Calculated properties

GaAs [F-43m], Bi substituting for As at the As core of a 30° Shockley partial, Burgers vector 1/6⟨112⟩, line along ⟨110⟩, glide plane (111), core structure: glide set, with its core atoms paired along the line, one defect per 16.0 Å of line by HSE06 on r2SCAN geometries (remark: not checked against measurements) -> most stable charge state at the dislocation core with the Fermi level at mid-gap 0.00 e, lowest-formation-energy charge state in the bulk crystal, EF at midgap 0.00 e, core-site defect level (0/-2) above bulk Ev 0.88 eV
Si [Fd-3m], Si-site Hf impurity at the 90-degree Shockley partial dislocation, Burgers vector 1/6⟨112⟩, line along ⟨110⟩, glide plane (111), core structure: glide set, with the double-period reconstruction, one defect per 15.4 Å of line by HSE06 on r2SCAN geometries (remark: not checked against measurements) -> most stable charge state at the dislocation core with the Fermi level at mid-gap 0.00 e, lowest-formation-energy charge state in the bulk crystal, EF at midgap 0.00 e, core-site defect level (0/-1) above bulk Ev 0.79 eV